Calculated properties

HSE06 hybrid DFT predicts that RhAsSe (P21, No. 4) has a computed E_g of 1.11 eV.
r2SCAN meta-GGA gives the Pd2CaAs2(103) surface (I4/mmm, No. 139) a work function φ of 4.05 eV.
r2SCAN+U predicts that MoScO3 (R-3, No. 148) has a shear modulus G of 72 GPa and a Young's modulus of 193 GPa.
r2SCAN meta-GGA predicts that the Ta3LiN4(0001) surface (P-3m1, No. 164) has a surface energy σ of 1.00 J m-2.
r2SCAN+U+rVV10 gives the ReMoKO7(150) surface (Cmc21, No. 36) a surface energy σ of 0.42 J m-2.
r2SCAN meta-GGA gives Re4Ti5 (P-3m1, No. 164) a shear modulus G of 91 GPa and a Young's modulus of 237 GPa.
r2SCAN meta-GGA predicts that the (010) surface of Cs15LiPd8I16Cl32 (Cm) (remark: perhaps lowered by a distortion) has a surface energy σ of 0.31 J m-2.
r2SCAN meta-GGA gives the Ag10LaBa(001) surface (Pmmm, No. 47) a surface energy σ of 0.67 J m-2.
r2SCAN meta-GGA predicts that Pb2AgLa (P4/mmm, No. 123) has a shear modulus G of 25 GPa and a Young's modulus of 66 GPa.
r2SCAN+rVV10 predicts that Be2IrLi (Fm-3m, No. 225) has a shear modulus G of 73 GPa and a Young's modulus of 189 GPa.
r2SCAN+rVV10 predicts that Sn4MoLaBa10P12 (P1, No. 1) has a density of 4.70 g/cm^3, an energy relative to the most stable decomposition products of 120 meV per atom and a cohesive energy of 4.17 eV atom⁻¹.
HSE06 hybrid DFT gives AcTa3O9 (Pnma) a computed lowest direct bandgap of 4.30 eV.
r2SCAN meta-GGA predicts that PdZr8P4Se8 (R-3m) has a shear modulus G of 35 GPa and a Young's modulus of 91 GPa.
r2SCAN meta-GGA predicts that CdMgCaAs2 (P3m1, No. 156) has a magnetic moment of 0.00 μB/atom.
r2SCAN meta-GGA predicts that HfCuNaSe3 (Pnma, No. 62) has a magnetic moment of 0.00 μB/atom.
r2SCAN meta-GGA gives Sn7Co6Ti7 (R3, No. 146) a cell volume per atom of 18.1 Å³ per atom.